Si₀.₅Ge₀.₅(100)-p(2×2) (clean, asymmetric-dimer model), surface Si atom (bonded to Si and 2 Ge; 0.9 Å below the surface's top heavy atom; one of 2 alike) by r²SCAN on r²SCAN+rVV10 geometries (remark: one random arrangement of the alloy; less sure, as electrons probably drifted into a level that the hole pulls down) => final-state Bader charge of Si, including the core-hole charge -0.73 e
amorphous SiO2 with 4.1 OH per nm², reaction C4H10O3P* + H2O → BuPO3H2 + OH* at a full inhibitor layer of butylphosphonic acid (bound by BuPO3H2 + OH* → PC4H10O3* + H2O; 3.4 per nm²), 1.45 nm² cell, gas at 10 Pa by transition-state theory on ωB97M-V//r²SCAN+rVV10 (remark: r2SCAN+rVV10 missed its lab check on layers' densities and losses; one patch of a glass that a learned potential made; the saddle covers only part of the step; the slab has a lower form; the top comes before the co-reactant splits) => Arrhenius activation energy at 250 °C, relative to the adsorbed state 1.37 eV, base-10 logarithm of the unimolecular rate constant from the adsorbed state in s⁻¹ at 250 °C -0.4, log kb (base 10, backward reaction, s⁻¹) at 250 °C 3.6, log10 of the reaction probability at 250 °C -9.6
(2×1)-reconstructed Si(100) surface with each dimer atom capped by a single F, etch step (*Si)2(*SiF)SiF + ClF(g) → (*Si)(*SiF)SiF2 + *SiCl (ClF breaking the Si-Si back bond), 1.18 nm² cell by r²SCAN+rVV10 (remark: this method missed its lab check on barriers; a lower path may exist) => activation energy Ea with respect to the adsorbed reactant state 0.39 eV, saddle-point energy relative to the separated-reactant asymptote 0.07 eV, backward barrier 4.13 eV, overall activation barrier ΔE‡ (largest uphill difference between any state and a subsequent one) 0.39 eV
indium gallium zinc oxide (ZnInGaO₄) (No. 160), As_Ga, ordered model, neutral, 1e20 defects/cm³ by PBEsol (partly with r²SCAN force constants) + T-matrix and Boltzmann transport (remark: the same calculation in r2SCAN missed its lab check; the real, disordered material conducts heat much less well) => mode-averaged phonon-defect scattering rate at ν = 0.5 THz 0.070 ns⁻¹, mode-averaged phonon-defect scattering rate at ν = 1 THz 1.4 ns⁻¹, mode-averaged phonon-defect scattering rate at ν = 1.5 THz 13 ns⁻¹, mode-averaged phonon-defect scattering rate at ν = 2 THz 110 ns⁻¹, mode-averaged phonon-defect scattering rate at ν = 3 THz 74 ns⁻¹, mode-averaged phonon-defect scattering rate at ν = 4 THz 52 ns⁻¹
regular Si-O bond near the interface of SiO2 on Si0.75Ge0.25(001) strained to Si, 0.6 Å into the Si0.75Ge0.25 from interface 1, total charge 0, reaction: Si-O + H2 → Si-H + H-O by r²SCAN+rVV10 + transition-state theory with a kT/h prefactor (remark: one path at one site in one model; not checked against measurements) => zero-point-corrected log10 of the reverse reaction rate in s⁻¹ at 125 °C 7.1, zero-point-corrected log10 of the reverse reaction rate in s⁻¹ at 400 °C 9.7
m-hafnium dioxide, Ir_Hf by r²SCAN with HSE06 band edges => lower limit of the stable charge states -3 e
HZO (HfZrO₄) (No. 4), Cr_Hf, an ordered alloy by r2SCAN meta-GGA => nearest-neighbour Cr–O distance, charge state +2 1.64 Å, displacement of Cr from the lattice site in charge state +2 0.25 Å, nearest-neighbour Cr–O distance, charge state -1 1.96 Å, displacement of Cr from the lattice site in charge state -1 0.29 Å, nearest-neighbour Cr–O distance, charge state -2 2.02 Å, displacement of Cr from the lattice site in charge state -2 0.21 Å
bond scission in C₂H₅* to give CH₃* and CH₂* on the TiN(100) facet by non-spin-polarized r²SCAN+rVV10//rev-vdW-DF2 (remark: the same calculation in rev-vdW-DF2 missed its lab check; these minima needn't be the lowest) => Ea (forward, from the last local minimum before the TS) 1.483 eV, reverse Ea from the product-side minimum next to the TS 0.792 eV
interstitial oxygen in amorphous In₂O₃, at a site where it rests at charge 0 as a peroxide ion, with O bonded to In at 2.24 Å, In at 2.37 Å, In at 2.47 Å, and O bonded to In at 2.28 Å, In at 2.29 Å, In at 2.31 Å by HISS (remark: a learned potential made the glass; not checked against measurements, and a related check on crystals missed; one site in one model) => transition level (2-/0) below Ec 0.82 eV, transition level (2-/0) above Ev 2.25 eV
the reaction BO* → B* + O* on Si-terminated tetragonal MoSi2(112) by harmonic transition-state theory on RPBE//rev-vdW-DF2 (remark: a lower path, on which other bonds change too, may exist) => log10 of the forward rate constant in s⁻¹ at 200 °C -5.6, log10 of the forward rate constant in s⁻¹ at 300 °C -2.3, log10 of the forward rate constant in s⁻¹ at 400 °C 0.0
indium gallium oxide (amorphous, 1 In per 1 Ga), O atom (bonded to 2 In and 2 Ga; 3.34 Å from the defect) at an O vacancy (charge 0; the missing O was bonded to 3 In and 1 Ga; nearest metals Ga at 1.8 Å, In at 1.8 Å, In at 2.2 Å, In at 2.5 Å and Ga at 3.3 Å) by LAK on r²SCAN geometries (remark: such values missed their lab check; a learned potential made the glass) => ¹⁷O C_Q 2.70 MHz
indium zinc oxide (amorphous, 1 In per 3 Zn), O atom (bonded to 4 Zn; 2.89 Å from the defect) at interstitial H (charge -1; as a hydroxyl; nearest metals Zn at 2.2 Å, Zn at 2.4 Å, Zn at 2.4 Å, Zn at 2.4 Å and Zn at 2.4 Å) by r2SCAN meta-GGA (remark: not checked against measurements; a learned potential made the glass; it may ionize in a larger cell; metals trap two of the electrons, and in HSE06 such forms are almost never as stable as charge +1; without the cell's charged background, about 0.2 eV higher per unit of positive charge; with the core hole its sign may differ) => initial-state oxygen 1s core-electron binding energy minus its mean value in the film without defects 0.15 eV, O 1s binding energy shift without final-state effects, relative to the same atom in the absence of the defect -0.04 eV